Relaxed structures from a DFT study of an ordered monolayer of the phosphonic acid C11H23O3P (R-PO(OH)2 → RPO3H* + ½ H2, R = undec-10-enyl) on bare Cu(100)

They can include metastable forms, forms that only their symmetry keeps from distorting, and reference structures, such as a clean host or a free molecule. Many lattices were held, and may come from another functional. Learned potentials proposed many of the starting structures, and made any amorphous part.

A slab (22 C, 24 Cu, 44 H, 6 O and 2 P atoms), relaxed in rev-vdW-DF2 with the first 12 atoms held:
98
Lattice="5.035 0 0 0 7.5525 0 0 0 42" pbc="T T F"
Cu 1.259 1.259 1
Cu 3.776 1.259 1
Cu 1.259 3.776 1
Cu 3.776 3.776 1
Cu 1.259 6.294 1
Cu 3.776 6.294 1
Cu 0 0 2.78
Cu 2.518 0 2.78
Cu 0 2.518 2.78
Cu 2.518 2.518 2.78
Cu 0 5.035 2.78
Cu 2.518 5.035 2.78
Cu 1.261 1.276 4.632
Cu 3.795 1.276 4.618
Cu 1.245 3.777 4.638
Cu 3.741 3.777 4.637
Cu 1.259 6.278 4.631
Cu 3.796 6.277 4.618
Cu 2.586 0.001 6.345
Cu 0.099 0 6.44
Cu 5.001 2.502 6.444
Cu 5.001 5.05 6.445
Cu 2.455 2.455 6.464
Cu 2.456 5.1 6.464
O 4.849 3.776 8.068
O 4.663 7.549 8.326
O 2.696 2.494 8.491
O 2.695 5.058 8.49
P 3.499 3.776 8.857
H 1.697 1.758 9.32
H 1.698 5.799 9.322
P 0.241 0.001 9.71
O 1.084 1.288 10.02
O 1.09 6.271 10.024
C 3.9 3.779 10.621
H 3.358 0.876 10.736
H 3.36 6.677 10.741
H 4.547 2.898 10.78
H 4.546 4.661 10.778
C 3.993 0.002 10.952
H 2.069 2.896 11.392
H 2.065 4.659 11.386
C 2.703 3.78 11.58
C 4.423 0.006 12.421
H 0.017 0.892 12.634
H 0.015 6.674 12.64
H 2.561 0.89 13.064
C 3.112 3.785 13.057
H 2.56 6.682 13.073
C 3.184 0.011 13.319
H 3.742 2.902 13.278
H 3.741 4.67 13.274
H 1.256 2.902 13.722
H 1.255 4.666 13.727
C 1.883 3.783 13.968
C 3.476 0.018 14.818
H 4.092 0.903 15.076
H 4.09 6.687 15.085
H 1.579 0.9 15.359
H 1.585 6.689 15.376
C 2.182 3.778 15.467
C 2.191 0.023 15.647
H 2.813 2.904 15.72
H 2.781 4.67 15.733
H 0.309 2.853 16.025
H 0.27 4.617 16.03
C 0.902 3.748 16.305
C 2.413 0.034 17.158
H 3.007 0.926 17.442
H 3.03 6.712 17.446
H 0.515 6.68 17.635
H 0.491 0.89 17.667
C 1.123 3.75 17.817
C 1.104 0.013 17.946
H 1.751 2.888 18.109
H 1.697 4.652 18.105
H 4.267 2.816 18.316
H 4.218 4.578 18.278
C 4.843 3.719 18.595
C 1.294 7.525 19.462
H 4.437 6.548 19.743
H 1.955 6.673 19.718
H 1.828 0.879 19.807
H 4.38 0.716 20.113
C 5.02 3.763 20.117
C 5.01 7.367 20.225
H 0.625 4.633 20.366
H 0.535 2.873 20.473
H 3.028 4.655 20.454
C 3.718 3.894 20.847
C 0.154 7.036 21.682
C 3.353 3.185 21.917
H 1.088 6.518 21.945
H 4.013 2.427 22.347
H 3.345 0.221 22.435
H 2.39 3.345 22.41
C 4.296 7.275 22.646
H 4.473 6.968 23.678

A slab (22 C, 24 Cu, 44 H, 6 O and 2 P atoms), relaxed in rev-vdW-DF2 with the first 12 atoms held:
98
Lattice="5.035 0 0 0 7.5525 0 0 0 42" pbc="T T F"
Cu 1.259 1.259 1
Cu 3.776 1.259 1
Cu 1.259 3.776 1
Cu 3.776 3.776 1
Cu 1.259 6.294 1
Cu 3.776 6.294 1
Cu 0 0 2.78
Cu 2.518 0 2.78
Cu 0 2.518 2.78
Cu 2.518 2.518 2.78
Cu 0 5.035 2.78
Cu 2.518 5.035 2.78
Cu 1.269 1.269 4.607
Cu 3.79 1.264 4.609
Cu 1.222 6.285 4.624
Cu 3.78 6.283 4.635
Cu 1.266 3.774 4.657
Cu 3.782 3.779 4.658
Cu 2.497 7.535 6.335
Cu 5.021 0.002 6.432
Cu 0.069 2.553 6.44
Cu 2.482 5.028 6.438
Cu 2.574 2.503 6.456
Cu 4.974 5.037 6.518
O 0.109 1.298 8.083
O 2.294 5.804 8.294
O 2.727 1.978 8.413
O 4.967 4.911 8.527
H 3.214 6.725 8.97
P 3.959 1.325 9.08
H 2.101 3.08 9.234
P 1.251 5.155 9.256
O 3.679 7.425 9.584
O 1.818 3.827 9.883
H 4.241 3.263 10.41
H 0.892 7.205 10.417
C 4.288 2.186 10.632
C 1.183 6.191 10.728
H 0.285 1.967 10.952
H 2.232 6.253 11.065
H 2.255 1.79 11.304
H 4.283 5.685 11.566
C 3.275 1.793 11.724
C 0.309 5.683 11.872
H 3.471 0.756 12.048
H 0.573 4.636 12.107
H 3.027 3.752 12.597
H 0.29 0.053 12.872
C 3.304 2.733 12.928
C 0.5 6.547 13.12
H 4.339 2.807 13.317
H 1.567 6.519 13.418
H 1.337 2.224 13.679
H 3.606 6.115 13.993
C 2.375 2.287 14.059
C 4.67 6.118 14.3
H 2.642 1.259 14.371
H 4.907 5.071 14.57
H 2.108 4.233 14.976
H 4.594 0.504 15.26
C 2.42 3.213 15.276
C 4.84 7.011 15.527
H 3.47 3.31 15.615
H 0.871 7.022 15.829
H 0.502 2.684 16.142
H 2.919 6.545 16.406
C 1.564 2.742 16.452
H 1.854 1.708 16.724
C 3.984 6.568 16.711
H 4.24 5.522 16.973
H 1.376 4.671 17.426
H 3.846 0.936 17.707
C 1.69 3.64 17.683
C 4.139 7.448 17.949
H 2.758 3.716 17.967
H 0.175 7.495 18.231
H 4.849 3.104 18.631
C 0.89 3.147 18.888
H 2.252 6.925 18.877
H 1.186 2.107 19.126
C 3.328 6.944 19.141
H 3.604 5.894 19.353
H 0.785 5.056 19.903
C 1.086 4.017 20.14
H 3.214 1.266 20.219
C 3.532 0.222 20.416
H 2.159 4.056 20.399
H 4.608 0.265 20.66
H 4.244 3.596 21.235
C 0.301 3.516 21.315
H 1.676 7.307 21.532
C 2.769 7.218 21.581
C 0.83 2.965 22.411
H 1.913 2.865 22.534
C 3.322 6.594 22.625
H 4.407 6.478 22.71
H 0.204 2.59 23.223
H 2.715 6.174 23.429

A slab (22 C, 24 Cu, 44 H, 6 O and 2 P atoms), relaxed in rev-vdW-DF2 with the first 12 atoms held:
98
Lattice="5.035 0 0 0 7.5525 0 0 0 42" pbc="T T F"
Cu 1.259 1.259 1
Cu 3.776 1.259 1
Cu 1.259 3.776 1
Cu 3.776 3.776 1
Cu 1.259 6.294 1
Cu 3.776 6.294 1
Cu 0 0 2.78
Cu 2.518 0 2.78
Cu 0 2.518 2.78
Cu 2.518 2.518 2.78
Cu 0 5.035 2.78
Cu 2.518 5.035 2.78
Cu 1.265 1.25 4.635
Cu 3.742 1.252 4.624
Cu 1.273 3.783 4.61
Cu 3.787 3.788 4.608
Cu 1.265 6.297 4.658
Cu 3.782 6.293 4.656
Cu 5.02 2.498 6.336
Cu 2.508 2.53 6.434
Cu 2.581 5.076 6.442
Cu 5.004 7.542 6.439
Cu 2.461 0.01 6.516
Cu 0.05 5.017 6.456
O 2.629 3.822 8.085
O 4.812 0.771 8.292
O 0.217 4.515 8.416
O 2.45 7.434 8.524
H 0.694 1.699 8.967
P 1.444 3.852 9.082
H 4.625 5.607 9.237
P 3.767 0.127 9.255
O 1.156 2.401 9.581
O 4.333 6.352 9.886
H 3.392 2.176 10.411
H 1.734 5.783 10.42
C 1.782 4.705 10.637
C 3.697 1.167 10.722
H 2.817 4.485 10.946
H 4.747 1.242 11.05
H 4.789 4.316 11.333
H 1.775 0.66 11.597
C 0.78 4.308 11.738
C 2.844 0.653 11.878
H 0.975 3.268 12.05
H 3.11 7.156 12.1
H 0.551 6.259 12.638
H 2.835 2.563 12.9
C 0.835 5.237 12.951
C 3.068 1.505 13.127
H 1.879 5.308 13.318
H 4.147 1.488 13.383
H 3.92 4.722 13.747
H 1.18 1.041 14.073
C 4.969 4.779 14.101
C 2.256 1.05 14.335
H 0.208 3.747 14.393
H 2.516 0.001 14.577
H 4.719 6.712 15.05
H 2.206 2.974 15.327
C 0.013 5.691 15.327
C 2.469 1.925 15.568
H 1.074 5.791 15.632
H 3.547 1.938 15.828
H 3.164 5.136 16.249
H 0.588 1.416 16.505
C 4.234 5.2 16.525
C 1.661 1.46 16.777
H 4.542 4.165 16.775
H 1.948 0.419 17.028
H 4.056 7.114 17.533
H 1.525 3.38 17.77
C 4.394 6.084 17.764
C 1.837 2.344 18.009
H 0.437 6.171 18.007
H 2.912 2.406 18.266
H 2.563 5.516 18.782
H 5.013 1.789 18.973
C 3.649 5.562 18.992
C 1.057 1.837 19.22
H 3.962 4.521 19.197
H 1.362 0.797 19.445
H 3.568 7.45 20.048
H 0.942 3.733 20.258
C 3.895 6.41 20.251
C 1.257 2.695 20.48
H 4.979 6.458 20.457
H 2.332 2.741 20.729
H 2.08 5.928 21.422
C 3.177 5.877 21.453
H 4.428 2.246 21.586
C 0.487 2.167 21.652
C 3.769 5.324 22.515
H 4.859 5.252 22.587
C 1.03 1.587 22.725
H 2.115 1.48 22.826
H 3.193 4.918 23.349
H 0.416 1.192 23.537

A slab (22 C, 24 Cu, 44 H, 6 O and 2 P atoms), relaxed in rev-vdW-DF2 with the first 12 atoms held:
98
Lattice="2.5175 7.5525 0 -5.035 0 0 0 0 42" pbc="T T F"
Cu -3.776 1.259 1
Cu -1.259 1.259 1
Cu -1.259 3.776 1
Cu 1.259 3.776 1
Cu -1.259 6.294 1
Cu 1.259 6.294 1
Cu -2.518 0 2.78
Cu 0 0 2.78
Cu -2.518 2.518 2.78
Cu 0 2.518 2.78
Cu -2.517 5.035 2.78
Cu 0 5.035 2.78
Cu -1.236 1.248 4.642
Cu -3.771 1.256 4.631
Cu -1.223 3.797 4.637
Cu -1.278 6.293 4.638
Cu 1.202 6.286 4.641
Cu -3.766 3.788 4.654
Cu -2.404 2.558 6.385
Cu -2.566 5.011 6.436
Cu 2.441 7.55 6.426
Cu -2.566 0.074 6.453
Cu 0.116 2.469 6.485
Cu -0.021 4.983 6.517
O -2.567 6.278 8.057
O -2.988 0.047 8.478
O 0.29 2.369 8.52
O -0.335 5.071 8.51
O -2.18 2.944 8.766
P -1.221 6.269 8.843
H -3.123 2.592 8.9
H -2.021 0.38 9.228
P -0.895 2.294 9.472
O -1.269 0.866 9.923
C -1.615 6.3 10.618
H -0.444 4.197 10.762
H -2.179 5.367 10.805
H -2.331 7.122 10.762
C -0.519 3.137 11.002
H -3.834 1.763 11.17
H 0.441 5.822 11.195
H -0.034 7.464 11.537
H -3.498 3.445 11.581
C -0.408 6.429 11.563
C 0.779 2.648 11.681
H -1.386 2.986 11.665
H -1.216 5.058 13.047
C -0.707 6.041 13.014
H -0.037 1.401 13.248
C 0.576 2.32 13.161
H -2.529 1.374 13.429
H 1.264 5.248 13.39
H -1.419 6.763 13.458
H -0.014 3.124 13.64
H 1.095 6.953 13.796
C -3.148 2.148 13.922
H -2.567 3.09 13.852
C 0.571 5.978 13.853
C 0.36 5.606 15.321
C -3.341 1.79 15.394
H -0.178 4.639 15.383
H -3.88 0.825 15.47
H -2.701 4.769 15.601
H -1.361 0.966 15.676
H -0.302 6.348 15.804
H -3.999 2.54 15.872
H -2.827 6.474 16.036
H -1.499 2.675 16.094
C 1.673 5.505 16.098
C -2.026 1.703 16.165
C -2.202 1.331 17.637
H 0.984 4.142 17.632
C 1.502 5.119 17.567
H -2.719 0.353 17.708
H -1.541 4.313 17.821
H -0.21 0.533 17.905
H -2.874 2.06 18.127
H 0.834 5.844 18.069
H -0.365 2.238 18.333
C -2.208 5.038 18.324
H -1.689 6.014 18.264
C -0.881 1.26 18.399
H -2.897 3.664 19.84
C -2.373 4.641 19.798
C -1.05 0.875 19.875
H 0.94 7.453 19.922
H -4.04 0.082 20.148
H -0.324 3.853 20.066
H -3.026 5.364 20.316
H -1.702 1.605 20.387
C -1.063 4.527 20.519
C -4.776 0.763 20.596
C -0.743 5.167 21.647
C -4.452 1.414 21.717
H 0.23 5.03 22.125
H -1.444 5.849 22.137
H -3.479 1.277 22.196
H -0.116 2.103 22.2

A slab (22 C, 28 Cu, 44 H, 6 O and 2 P atoms), relaxed in rev-vdW-DF2 with the first 14 atoms held:
102
Lattice="-7.5525 2.5175 0 -2.5175 -5.035 0 0 0 42" pbc="T T F"
Cu -3.776 -3.776 1
Cu -8.811 -1.259 1
Cu -6.294 -1.259 1
Cu -3.776 -1.259 1
Cu -1.259 -1.259 1
Cu -6.294 1.259 1
Cu -3.776 1.259 1
Cu -7.553 -2.517 2.78
Cu -5.035 -2.518 2.78
Cu -2.518 -2.518 2.78
Cu -7.553 0 2.78
Cu -5.035 0 2.78
Cu -2.518 0 2.78
Cu 0 0 2.78
Cu -3.784 -3.782 4.616
Cu -8.809 -1.251 4.624
Cu -6.286 -1.242 4.626
Cu -3.796 1.248 4.645
Cu -1.266 -1.276 4.66
Cu -3.762 -1.245 4.657
Cu -6.295 1.255 4.659
Cu -5.041 -2.51 6.348
Cu -7.535 -2.523 6.445
Cu -7.553 2.503 6.388
Cu -2.557 -2.528 6.481
Cu -7.558 0.033 6.471
Cu -5.05 0.001 6.508
Cu -2.488 0.015 6.476
O -7.562 -1.296 8.116
O -2.523 -3.354 8.381
O -2.474 -0.118 8.438
O -5.01 0.383 8.519
P -8.784 -1.338 9.067
H -5.894 1.484 9.144
H -3.511 -2.347 9.225
P -3.759 -0.157 9.259
O -8.984 -2.815 9.593
O -4.045 -1.652 9.739
H -8.33 0.713 10.111
H -5.953 -3.162 10.359
C -8.503 -0.303 10.51
C -3.554 0.842 10.739
H -6.43 -0.861 10.842
H -1.452 0.364 10.971
H -1.906 -2.787 11.067
H -4.494 0.815 11.318
C -7.355 -0.73 11.433
C -2.349 0.47 11.61
H -7.585 -1.716 11.88
H -2.516 -0.517 12.081
H -6.852 1.268 12.068
H -4.41 -2.541 12.18
C -7.126 0.304 12.539
C -4.612 -3.505 12.683
H -2.537 -4.027 13.045
H -5.119 -0.363 13.037
H -8.081 0.488 13.07
H -5.536 -3.352 13.275
C -3.46 -3.84 13.629
C -6.057 -0.092 13.559
H -7.99 -3.098 14.025
H -2.967 -1.793 14.118
H -6.374 -1.01 14.093
H -1.16 0.245 14.158
C -5.775 1.019 14.571
C -3.205 -2.735 14.653
H -8.692 -0.703 15.099
H -3.753 0.432 15.087
H -6.716 1.283 15.094
H -4.141 -2.532 15.209
C -2.087 -3.046 15.647
C -4.702 0.674 15.604
H -6.729 -2.304 16.075
H -4.993 -0.249 16.144
H -2.313 -3.998 16.168
H -1.697 -0.98 16.166
C -6.985 -3.238 16.614
C -1.892 -1.941 16.683
H -4.921 -3.675 17.141
H -7.933 -3.027 17.147
H -2.839 -1.798 17.24
H -7.349 0.245 17.157
C -5.898 -3.543 17.645
C -8.321 0.3 17.683
H -8.478 -0.696 18.139
H -3.604 0.525 18.135
H -5.56 -1.475 18.259
H -0.557 -0.155 18.369
C -5.795 -2.453 18.719
C -0.71 -1.164 18.796
H -6.801 -2.347 19.171
H -1.707 -1.146 19.278
C -4.812 -2.753 19.811
C -7.229 1.083 19.849
H -9.055 -1.968 20.14
H -4.01 -0.807 20.07
H -4.793 -3.79 20.173
H -7.132 0.038 20.176
C -4.006 -1.855 20.387
C -6.46 2.012 20.425
H -3.336 -2.123 21.207
H -5.746 1.762 21.213

A slab (22 C, 28 Cu, 44 H, 6 O and 2 P atoms), relaxed in rev-vdW-DF2 with the first 14 atoms held:
102
Lattice="-7.5525 2.5175 0 -2.5175 -5.035 0 0 0 42" pbc="T T F"
Cu -3.776 -3.776 1
Cu -8.811 -1.259 1
Cu -6.294 -1.259 1
Cu -3.776 -1.259 1
Cu -1.259 -1.259 1
Cu -6.294 1.259 1
Cu -3.776 1.259 1
Cu -7.553 -2.517 2.78
Cu -5.035 -2.518 2.78
Cu -2.518 -2.518 2.78
Cu -7.553 0 2.78
Cu -5.035 0 2.78
Cu -2.518 0 2.78
Cu 0 0 2.78
Cu -3.753 -3.786 4.638
Cu -3.782 -1.288 4.632
Cu -1.251 -1.259 4.644
Cu -6.297 -1.248 4.649
Cu -3.79 1.26 4.618
Cu -8.812 -1.248 4.659
Cu -6.299 1.275 4.651
Cu -5.058 -2.565 6.443
Cu -7.563 -2.471 6.405
Cu -4.989 -0.045 6.432
Cu -2.522 -0.019 6.354
Cu -2.502 -2.477 6.468
Cu -7.545 0.031 6.468
Cu -2.547 -5 6.553
O -2.573 -3.313 8.3
O -7.333 1.275 8.279
O -5.122 -3.094 8.461
O -5.178 -0.101 8.469
H -6.586 -2.801 8.775
O -7.611 -2.618 8.764
P -5.99 1.099 8.986
P -3.764 -2.991 9.205
H -4.191 -0.87 9.313
O -3.618 -1.543 9.841
H -1.53 -0.063 10.215
C -3.805 -4.099 10.618
H -7.236 -0.999 10.737
C -6.195 0.913 10.771
H -8.298 0.402 10.885
H -2.788 -4.14 11.044
H -5.224 0.541 11.15
H -5.77 -3.369 11.202
C -7.332 -0.012 11.225
H -6.333 1.924 11.188
C -4.819 -3.667 11.686
H -4.446 -2.761 12.198
H -3.015 -0.605 12.174
C -2.578 0.263 12.703
C -7.321 -0.165 12.751
H -8.64 -1.88 12.864
H -1.907 -2.835 13.035
H -6.404 -0.708 13.056
H -1.62 -0.087 13.134
H -7.247 0.839 13.214
C -8.547 -0.876 13.322
H -4.441 1.12 13.419
C -3.505 0.699 13.838
H -4.333 -1.261 14.217
H -5.547 -3.513 14.407
C -8.505 -1.033 14.844
C -3.841 -0.448 14.788
H -7.408 2.371 14.932
H -7.619 -1.636 15.126
H -3.094 -3.581 15.158
H -2.899 -0.881 15.179
H -8.361 -0.039 15.311
C -2.213 -4.199 15.42
H -5.689 0.362 15.59
C -4.731 -0.051 15.966
H -5.523 -2.026 16.351
H -4.243 0.768 16.531
C -9.717 -1.879 16.935
C -5.001 -1.223 16.907
H -1.148 -0.932 17.002
H -8.856 -2.527 17.194
H -4.031 -1.654 17.229
H -4.302 -4.338 17.275
H -1.977 -3.424 17.433
C -0.931 0.03 17.505
H -6.799 -0.458 17.869
C -5.808 -0.862 18.153
H -6.641 -2.821 18.608
H -5.287 -0.053 18.702
C -0.854 -0.197 19.022
C -5.985 -2.069 19.086
H -4.991 -2.545 19.203
H -7.625 1.573 19.247
H -3.046 -4.284 19.492
H -3.005 0.047 19.478
C -2.152 -0.627 19.637
C -6.513 -1.723 20.444
C -2.325 -1.736 20.363
H -8.156 -3.063 20.522
H -1.499 -2.43 20.547
H -3.29 -1.983 20.814
C -7.572 -2.289 21.029
H -5.956 -0.946 20.987
H -7.898 -2.004 22.031

A slab (22 C, 28 Cu, 44 H, 6 O and 2 P atoms), relaxed in rev-vdW-DF2 with the first 14 atoms held:
102
Lattice="-7.5525 2.5175 0 -2.5175 -5.035 0 0 0 42" pbc="T T F"
Cu -3.776 -3.776 1
Cu -8.811 -1.259 1
Cu -6.294 -1.259 1
Cu -3.776 -1.259 1
Cu -1.259 -1.259 1
Cu -6.294 1.259 1
Cu -3.776 1.259 1
Cu -7.553 -2.517 2.78
Cu -5.035 -2.518 2.78
Cu -2.518 -2.518 2.78
Cu -7.553 0 2.78
Cu -5.035 0 2.78
Cu -2.518 0 2.78
Cu 0 0 2.78
Cu -3.755 -3.782 4.642
Cu -3.785 -1.288 4.642
Cu -1.257 -1.263 4.64
Cu -6.293 -1.247 4.649
Cu -6.296 1.273 4.644
Cu -3.787 1.261 4.624
Cu -8.815 -1.244 4.658
Cu -7.56 -2.46 6.403
Cu -4.994 -0.038 6.44
Cu -2.523 -0.021 6.357
Cu -2.55 -5 6.52
Cu -5.051 -2.568 6.457
Cu -2.501 -2.488 6.497
Cu -7.547 0.034 6.46
O -7.349 1.397 8.26
O -2.566 -3.161 8.385
O -5.123 -2.989 8.488
O -5.221 -0.011 8.47
O -7.608 -2.522 8.719
H -6.579 -2.705 8.764
P -6.007 1.214 8.968
P -3.781 -2.862 9.26
H -4.242 -0.751 9.349
O -3.679 -1.411 9.902
H -1.601 0.077 10.284
C -3.852 -3.963 10.681
H -7.213 -0.868 10.771
H -8.307 0.515 10.835
C -6.212 1.064 10.754
H -2.841 -4.028 11.116
H -5.239 0.711 11.146
H -6.365 2.082 11.149
H -5.798 -3.167 11.243
C -7.342 0.135 11.217
C -4.862 -3.493 11.737
H -4.466 -2.595 12.246
H -3.132 -0.402 12.244
C -7.369 0.042 12.747
C -2.67 0.459 12.765
H -8.653 -1.697 12.895
H -1.958 -2.663 12.973
H -6.45 -0.468 13.098
H -1.729 0.081 13.211
H -7.33 1.065 13.171
C -8.596 -0.672 13.312
H -4.509 1.391 13.444
C -3.592 0.948 13.882
H -4.482 -0.978 14.293
H -5.613 -3.268 14.439
C -8.599 -0.76 14.84
C -3.976 -0.166 14.853
H -9.999 -2.405 14.963
H -3.194 -3.322 15.088
H -7.714 -1.335 15.176
H -3.054 -0.616 15.27
H -8.482 0.258 15.264
C -2.314 -3.916 15.408
H -5.813 0.714 15.603
C -4.874 0.286 16.005
H -5.716 -1.661 16.425
H -4.373 1.107 16.558
C -2.312 -4.039 16.931
C -5.189 -0.854 16.971
H -1.286 -0.58 17.025
H -4.458 -3.979 17.204
H -9.007 -2.148 17.248
H -4.236 -1.296 17.325
H -2.146 -3.041 17.386
C -3.608 -4.629 17.491
H -6.992 -0.032 17.875
C -6.014 -0.444 18.19
H -6.89 -2.374 18.685
H -5.491 0.372 18.726
C -1.06 0.248 19.017
C -6.227 -1.622 19.152
H -5.244 -2.112 19.295
H -0.282 -0.484 19.3
H -3.226 0.494 19.385
H -3.269 -3.816 19.454
C -2.374 -0.161 19.61
C -2.564 -1.232 20.386
C -6.766 -1.231 20.494
H -8.425 -2.548 20.584
H -1.741 -1.909 20.634
H -3.542 -1.464 20.816
H -6.204 -0.448 21.023
C -7.839 -1.768 21.079
H -8.171 -1.457 22.071

A slab (22 C, 28 Cu, 44 H, 6 O and 2 P atoms), relaxed in rev-vdW-DF2 with the first 14 atoms held:
102
Lattice="-7.5525 2.5175 0 -2.5175 -5.035 0 0 0 42" pbc="T T F"
Cu -3.776 -3.776 1
Cu -8.811 -1.259 1
Cu -6.294 -1.259 1
Cu -3.776 -1.259 1
Cu -1.259 -1.259 1
Cu -6.294 1.259 1
Cu -3.776 1.259 1
Cu -7.553 -2.517 2.78
Cu -5.035 -2.518 2.78
Cu -2.518 -2.518 2.78
Cu -7.553 0 2.78
Cu -5.035 0 2.78
Cu -2.518 0 2.78
Cu 0 0 2.78
Cu -3.795 -3.765 4.637
Cu -8.801 -1.256 4.637
Cu -1.278 -1.275 4.631
Cu -6.279 1.242 4.62
Cu -6.287 -3.763 4.666
Cu -6.302 -1.271 4.661
Cu -3.77 -1.25 4.664
Cu -7.56 2.495 6.33
Cu -2.535 -2.535 6.446
Cu -7.547 -0.009 6.443
Cu -4.977 0.024 6.417
Cu -7.616 -2.518 6.53
Cu -5.102 -2.483 6.471
Cu -2.479 -0.019 6.515
O -7.462 0.154 8.416
O -8.558 -2.694 8.541
O -1.89 0.106 8.47
O -2.591 -3.099 8.606
O -5.003 -2.414 8.577
H -9.449 -1.328 8.688
O -4.917 0.128 8.694
H -4.948 -0.901 8.784
P -4.084 -3.556 9.032
P -6.292 0.902 9.028
C -4.02 -3.607 10.836
C -6.465 0.839 10.845
H -7.888 -0.794 10.85
H -3.131 0.027 11.044
H -3.198 -4.296 11.103
H -1.077 -1.732 11.091
H -3.716 -2.601 11.18
H -5.588 0.283 11.218
H -6.361 1.868 11.236
H -6.121 -3.317 11.27
C -7.749 0.175 11.364
C -5.325 -4.051 11.497
C -7.67 -0.04 12.879
H -9.191 -1.58 12.996
C -2.649 0.819 13.008
H -6.809 -0.702 13.098
H -4.238 -0.632 13.219
H -1.815 0.118 13.208
H -2.232 -2.473 13.366
H -7.439 0.923 13.379
H -4.862 -3.25 13.457
C -8.925 -0.639 13.516
H -4.734 1.033 13.56
C -3.908 0.309 13.706
C -8.746 -0.924 15.009
H -7.894 -1.62 15.144
H -2.728 -4.96 15.169
C -3.711 0.055 15.2
H -2.867 -0.649 15.343
H -5.261 -1.442 15.393
H -8.454 0.012 15.527
H -3.284 -3.329 15.568
C -2.432 -4.027 15.688
H -5.8 0.206 15.746
H -3.405 0.998 15.695
C -4.957 -0.498 15.891
C -2.222 -4.319 17.175
H -8.921 -2.498 17.297
C -4.762 -0.752 17.385
H -1.213 -0.829 17.386
H -3.907 -1.439 17.539
H -6.279 -2.287 17.595
H -4.319 -4.226 17.701
H -1.928 -3.385 17.694
H -6.863 -0.643 17.884
C -0.939 0.133 17.862
H -4.482 0.198 17.883
C -6.006 -1.321 18.065
C -0.746 -0.077 19.37
C -5.837 -1.517 19.578
H -7.452 1.755 19.56
H -2.98 -4.134 19.813
H -4.997 -2.205 19.787
H -2.911 -0.053 19.795
H -8.009 -1.482 19.952
H -5.557 -0.538 20.018
C -1.982 -0.58 20.052
C -7.09 -2.013 20.235
C -2.034 -1.586 20.931
C -7.171 -3.017 21.113
H -1.135 -2.135 21.228
H -6.286 -3.573 21.435
H -2.972 -1.883 21.406
H -5.608 1.727 21.56

A slab (11 C, 16 Cu, 22 H, 3 O and 1 P atoms), relaxed in rev-vdW-DF2 with the first 8 atoms held:
53
Lattice="5.035 0 0 0 5.035 0 0 0 42" pbc="T T F"
Cu 1.259 1.259 1
Cu 3.776 1.259 1
Cu 1.259 3.776 1
Cu 3.776 3.776 1
Cu 0 0 2.78
Cu 2.518 0 2.78
Cu 0 2.518 2.78
Cu 2.518 2.518 2.78
Cu 1.27 1.252 4.618
Cu 1.27 3.781 4.632
Cu 3.767 3.77 4.648
Cu 3.761 1.268 4.663
Cu 0.059 0.041 6.363
Cu 2.47 2.456 6.449
Cu 4.945 2.55 6.456
Cu 2.61 5 6.538
O 1.099 2.616 8.106
O 2.65 4.596 8.665
H 4.257 4.534 9.01
P 1.41 3.786 9.063
O 0.192 4.807 9.137
H 4.854 1.873 10.423
H 2.365 2.251 10.571
C 1.611 3.05 10.699
C 0.293 2.466 11.226
H 2.032 3.801 11.391
H 4.637 3.292 11.478
H 3.726 0.422 12.125
H 1.192 0.752 12.181
C 0.492 1.567 12.446
C 4.219 0.965 12.957
H 3.525 1.78 13.241
H 0.981 2.136 13.26
H 2.594 3.906 13.836
H 0.056 4.236 13.86
C 4.403 0.02 14.145
C 3.09 4.463 14.656
H 2.397 0.25 14.922
H 4.903 0.56 14.973
H 1.487 2.329 15.617
H 3.958 2.72 15.614
C 3.266 3.547 15.867
C 1.948 2.976 16.388
H 1.236 3.806 16.555
H 3.761 4.118 16.677
H 2.771 1.313 17.54
C 2.107 2.184 17.692
C 0.801 1.745 18.282
H 0.013 2.508 18.307
H 2.624 2.837 18.426
C 0.541 0.533 18.781
H 1.3 4.781 18.791
H 4.606 0.29 19.222

A slab (11 C, 16 Cu, 22 H, 3 O and 1 P atoms), relaxed in rev-vdW-DF2 with the first 8 atoms held:
53
Lattice="2.5175 5.035 0 -5.035 0 0 0 0 42" pbc="T T F"
Cu -3.776 1.259 1
Cu -1.259 1.259 1
Cu -1.259 3.776 1
Cu 1.259 3.776 1
Cu -2.518 0 2.78
Cu 0 0 2.78
Cu -2.518 2.518 2.78
Cu 0 2.518 2.78
Cu -3.76 1.247 4.635
Cu 1.246 3.778 4.621
Cu -1.281 1.276 4.666
Cu -1.244 3.772 4.662
Cu -0.068 0.017 6.355
Cu 0.048 2.477 6.449
Cu -2.607 0.001 6.55
Cu -2.424 2.544 6.469
O -3.592 2.652 8.113
O -0.183 4.574 8.656
P 1.058 3.784 9.09
H -1.819 4.586 9.072
O 2.251 4.832 9.259
H -2.429 1.806 10.427
H 0.062 2.181 10.494
C 0.803 2.979 10.685
C -2.928 2.381 11.231
H 0.357 3.696 11.395
H -2.241 3.202 11.511
H -3.762 0.596 12.118
H -1.209 0.518 12.254
C -3.148 1.463 12.434
C -1.836 0.972 13.046
H -3.741 1.989 13.207
H -1.259 1.842 13.418
H -0.088 4.132 13.81
H -2.605 4.065 13.997
C 0.489 5.003 14.183
C 1.802 4.514 14.792
H -2.656 0.423 14.974
H -0.141 0.349 15.169
H 1.047 2.628 15.536
H -1.472 2.578 15.751
C 1.61 3.502 15.921
C -2.111 3.023 16.538
H 0.976 3.942 16.713
H -1.548 3.888 16.935
H -2.913 1.156 17.262
H -0.353 1.011 17.514
C -2.322 2.003 17.667
C -1.038 1.479 18.234
H -2.933 2.456 18.467
C -0.674 1.552 19.516
H 0.28 1.153 19.865
H -1.323 2.015 20.266
